G₀W₀@r²SCAN (with r²SCAN's spin-orbit coupling added) predicts that α-PbO2-type germanium(IV) oxide has a calculated least direct gap by G0W0 with spin-orbit coupling of 4.71 eV and a calculated excess of the least direct gap over the band gap by G0W0 with spin-orbit coupling of 0.00 eV. G₀W₀@r²SCAN predicts that BC$_2$N (R3m) has a calculated least direct gap by G0W0 with spin-orbit coupling of 7.80 eV and a calculated excess of the least direct gap over the band gap by G0W0 with spin-orbit coupling of 2.20 eV. G₀W₀@r²SCAN (with r²SCAN's spin-orbit coupling added) predicts that Ge$_2$TeSe (R$\bar{3}$m) has a calculated least direct gap by G0W0 with spin-orbit coupling of 0.41 eV and a calculated excess of the least direct gap over the band gap by G0W0 with spin-orbit coupling of 0.00 eV. G₀W₀@r²SCAN (with r²SCAN's spin-orbit coupling added) gives Sr$_3$Au$_2$Al$_2$O$_5$ (I2$_1$3) a calculated least direct gap by G0W0 with spin-orbit coupling of 2.95 eV and a calculated excess of the least direct gap over the band gap by G0W0 with spin-orbit coupling of 0.08 eV. G₀W₀@r²SCAN predicts that AlSiO$_2$N (Cc) has a calculated least direct gap by G0W0 with spin-orbit coupling of 7.46 eV and a calculated excess of the least direct gap over the band gap by G0W0 with spin-orbit coupling of 0.09 eV. G₀W₀@r²SCAN (with r²SCAN's spin-orbit coupling added) predicts that Ra2HfO4 (Pnma) has a calculated least direct gap by G0W0 with spin-orbit coupling of 5.26 eV and a calculated excess of the least direct gap over the band gap by G0W0 with spin-orbit coupling of 0.00 eV. G₀W₀@r²SCAN (with r²SCAN's spin-orbit coupling added) predicts that LiSbSe$_2$ (Fd$\bar{3}$m) has a calculated least direct gap by G0W0 with spin-orbit coupling of 1.78 eV and a calculated excess of the least direct gap over the band gap by G0W0 with spin-orbit coupling of 0.19 eV. G₀W₀@r²SCAN gives PON (P212121) a calculated least direct gap by G0W0 with spin-orbit coupling of 8.02 eV and a calculated excess of the least direct gap over the band gap by G0W0 with spin-orbit coupling of 0.00 eV. G₀W₀@r²SCAN gives V2O5 (Pmmn) a calculated least direct gap by G0W0 with spin-orbit coupling of 4.32 eV and a calculated excess of the least direct gap over the band gap by G0W0 with spin-orbit coupling of 0.36 eV. G₀W₀@r²SCAN (with r²SCAN's spin-orbit coupling added) gives CsHgSbTe$_3$ (Pmn2$_1$) a calculated least direct gap by G0W0 with spin-orbit coupling of 1.57 eV and a calculated excess of the least direct gap over the band gap by G0W0 with spin-orbit coupling of 0.00 eV. G₀W₀@r²SCAN (with r²SCAN's spin-orbit coupling added) gives Hg$_2$GeTe$_4$ (I$\bar{4}$) a calculated least direct gap by G0W0 with spin-orbit coupling of 0.60 eV and a calculated excess of the least direct gap over the band gap by G0W0 with spin-orbit coupling of 0.00 eV. G₀W₀@r²SCAN (with r²SCAN's spin-orbit coupling added) gives ZnIn$_3$As$_3$Te (R3m) a calculated least direct gap by G0W0 with spin-orbit coupling of 0.62 eV and a calculated excess of the least direct gap over the band gap by G0W0 with spin-orbit coupling of 0.00 eV.